Computed values

When brittle cleavage along a (100) sheet of Ti solutes occupying Mo lattice sites in cubic Mo (Im-3m) (2.52 Ti per nm² or 1 per 4 primitive cells of the plane, neutral cell, cut between atomic planes 1.58 Å apart) is calculated with r²SCAN+rVV10 on r²SCAN geometries (remark: not checked against measurements; r2SCAN probably overstates the clean faces' magnetism), the change in work of separation per Ti solute atom vs. the undoped crystal, without surface relaxation is -0.46 eV, the σ_max of the rigid traction–separation curve (estimated at the r²SCAN peak position) is 44.6 GPa and the relative change in maximum cleavage stress with respect to the pristine crystal, estimated at the separation where the r²SCAN traction peaks is 0.0 %.